Within PBEsol+SOC, the (100) face of intermetallic CoAg₃Cu₂ (C2/m) (4.1 Å film) is found to have a net magnetization of 0.30 μB per atom.